Formula & Symmetry & System & measured & Functional & Remark & Computed band-gap energy [eV] \\
\hline
OsBiSe & P2$_1$/c, monoclinic & - & - & LAK & - & 0.83 \\
MgMnRhPt & - & (110)-oriented film, about 9 Å thick, with Zn for the outermost Mg & - & DFT-HSE06 & - & 0.00 \\
sigma-nickel(II) pyrophosphate (010) surface & P2$_1$/c, monoclinic & 4.9 Å film & - & HISS & not the ground state & 5.46 \\
PtNi$_3$ (010) surface & C2/m, monoclinic & 6.5 Å film & - & DFT-HSE06 & - & 0.00 \\
Ba$_2$Ca$_3$Ag$_2$ (110) surface & C2/m, monoclinic & 12.6 Å film & - & DFT-HSE06 & - & 0.00 \\
YPt$_2$In (010) surface & P2$_1$/m, monoclinic & 10.9 Å film & - & DFT-HSE06 & - & 0.00 \\
Bi4STe5 & Cm & - & - & HSE06+D3 & - & 0.89 \\
H2InPO5 & P-1 & - & - & DFT-HSE06 & - & 5.53 \\
Pd5Sn & C2/m & (100) surface, 12.4 Å film & - & DFT-HSE06 & - & 0.00 \\
AgCd2GaO4 & I-42m & (100) surface, 12.8 Å film & - & DFT-HSE06 & - & 1.32 \\
mercuric selenide (110) surface & Pmn2$_1$, orthorhombic & 7.8 Å film & bulk HgSe (F-43m): band gap 0.0 eV (zero-gap material) & DFT-HSE06 & - & 1.52 \\
Ti$_2$MoCu (110) surface & Fm$\bar{3}$m, cubic & 4.3 Å film & - & HSEsol & - & 0.00 \\
NiS$_6$F$_2$ & C2/m, monoclinic & 2D sheet, 1 layer & - & DFT-HSE06 & not the ground state; doubtful: the k-points may have missed a band edge, or a crossing of bands & 2.47 \\
V$_7$Pt (100) surface & I4/mmm, tetragonal & 8.4 Å film & - & DFT-r2SCAN & - & 0.00 \\
Hf$_5$Te$_4$ (110) surface & I4/m, tetragonal & 22.5 Å film & - & rev-vdW-DF2 & - & 0.00 \\
Mg4Zr5 & I4/mmm & (100) surface, 14.1 Å film & - & DFT-HSE06 & - & 0.00 \\
GaAl$_3$P$_2$Sb$_2$ (010) surface & Cm, monoclinic & 4.1 Å film & - & DFT-r2SCAN & - & 1.99 \\
TiNb & - & (110)-oriented film, about 14 Å thick, with Zn for the outermost Nb & - & DFT-r2SCAN & - & 0.00 \\
SrMgLaIn & P4mm, tetragonal & - & - & DFT-HSE06 & - & 0.00 \\
HfPdCuSi$_2$ (100) surface & I$\bar{4}$m2, tetragonal & 5.6 Å film & - & HSE12s & - & 0.00 \\
Ba$_2$MgF$_6$ (10$\bar{1}$0) surface & P$\bar{3}$m1, trigonal & 5.0 Å film & - & GW (G0W0 from PBEsol) & doubtful & 8.08 \\
Cd3SSeTe & Imm2 & - & - & optB88-vdW & - & 0.37 \\
MgAlB$_4$ (11$\bar{2}$0) surface & P6/mmm, hexagonal & 9.1 Å film & bulk MgAlB4 (phase not stated): band gap 0 eV (a metal, no gap) & DFT-HSE06 & - & 0.00 \\
Pt$_5$NiGe$_4$ & Amm2, orthorhombic & - & - & DFT-r2SCAN & - & 0.00 \\
Y$_4$PdNi & C2/c, monoclinic & - & - & DFT-r2SCAN & - & 0.00 \\
ordered In$_{0.5}$Al$_{0.5}$N (010) surface & Pna2$_1$, orthorhombic & 10.0 Å film & In0.5Al0.5N (alloy, wurtzite, P63mc): optical gap 2.56 eV (film, sputtered on sapphire, degenerate n-type 10^20-10^21 cm-3, Burstein-Moss shifted) & DFT-r2SCAN & - & 1.64 \\
InAu3Sn3 & R-3 & - & - & SCAN+rVV10 & - & 0.00 \\
Mn$_2$FeGeN & I4/mcm, tetragonal & - & - & DFT-r2SCAN & - & 0.00 \\
Rb$_2$NiSb$_2$ & - & (100)-oriented film, about 7 Å thick (on the ordered crystal's own axes), with Bi for the outermost Sb & - & DFT-r2SCAN & - & 0.36 \\
PbSnSSe (010) surface & Cm, monoclinic & 6.3 Å film & - & DFT-HSE06 & - & 0.87 \\
Mg2CdZnSe4 & I-42m & - & - & DFT-PBEsol & - & 1.59 \\
MnNi3TeSe3 & R3m & - & - & PBEsol+DMFT & - & 0.00 \\